Calculated properties

S2 Se1 Te1 Zr2 (space group P3m1); optB88-vdW; volume: 25.5 Å³ per atom
Ba3Ga2O6 (space group I4/mmm); DFT (PBEsol); lowest optical phonon at the zone centre (negative if imaginary): 65.71 cm⁻¹; mean electronic relative permittivity: 4.734; long-wavelength refractive index (mean over directions): 2.176
K2HgSnSe4 (space group I-42m), at 4 GPa; LC-ωPBE; calculated smallest direct gap: 7.238 eV
Hg4 S3 Se3 Zn2 (space group P3m1), -2.25% (0001) biaxial strain, out-of-plane dimension fixed; Stillinger-Weber (force field) (remark: without LO-TO splitting); highest zone-center phonon frequency: 436 cm⁻¹
Ga2Al2P3Sb (space group C2); DFT (PBEsol); bulk modulus: 75 GPa
CaF2-type cobalt disilicide, under uniaxial strain of -3% in the [111] direction; WC; density of states within about 0.2 eV of the Fermi level: 0.341 states/eV per atom; mean Fermi velocity: 7.395 10⁵ m/s
Hg4 S1 Se1 Te2 (space group I4̄2m), under uniaxial strain of +1.2% in the [110] direction; PBEsol0+SOC; energy relative to the unstrained cell: 0.751 meV/atom; uniaxial stress, positive in tension: 0.642 GPa
Si2 Ti1 Zr2 (space group P4/mbm), lattice parameters set to TiTa₂Si₂ values; DFT (PBEsol); density of states within about 0.2 eV of the Fermi level: 0.855 states/eV per atom
Al1 Li1 Sc1 Zn1 (space group F4̄3m); HSE06 hybrid DFT; formation energy: -0.30 eV per atom
Ba1 P2 Ti2 (space group I4/mmm); DFT (PBEsol); density of states within about 0.2 eV of the Fermi level: 0.873 states/eV per atom; shear modulus (Hill average): 34.40 GPa; Young's modulus (Hill average): 87.97 GPa; elastic constant C11: 101.5 GPa; elastic constant C12: 68.25 GPa; elastic constant C13: 40.17 GPa
As1 In6 P1 S4 (space group C2/m); HSE06 hybrid DFT; calculated band gap: 0.00 eV
In1 Sc2 Zn1 (space group Cmcm); HSE06 hybrid DFT; lowest optical phonon at the zone centre (negative if imaginary): 55.11 cm⁻¹
Ag2 Cd1 Ge1 Se2 Te2 (space group C2), (100)-plane biaxial strain: +0.75%; r2SCAN meta-GGA; volume: 29.3 Å³ per atom
K2 Pb1 S1 Te1 (space group P2₁/m); DFT (PBEsol); lowest optical phonon at the zone centre (negative if imaginary): 35.32 cm⁻¹; mean electronic relative permittivity: 5.655; long-wavelength refractive index (mean over directions): 2.378
Al1 In1 Sc2 (space group P4/mmm); r2SCAN meta-GGA; density of states within about 0.2 eV of the Fermi level: 0.815 states/eV per atom; mean Fermi velocity: 3.239 10⁵ m/s
D022 Pd₃In, under 5 GPa; DFT (PBEsol) (remark: without LO-TO splitting); highest zone-center phonon frequency: 221 cm⁻¹